Simulation summary

Pt3Al (Pm-3m), (311) surface, 4.7 Å film by PBEsol → surface energy σ 2.17 J m-2
NaBeAs (P63/mmc), Sr dopant on a Na site (SrNa), 1/8 substitution by r2SCAN → ΔE_sub -0.33 eV